First-principles data

DFT (PBEsol) predicts that IrMo3 [Pm-3n] has an energy of formation of -0.10 eV per atom. DFT (r2SCAN) gives TaZn2Ag3O6 [C2/m] a shear modulus of 32 GPa and a Young's modulus of 88 GPa.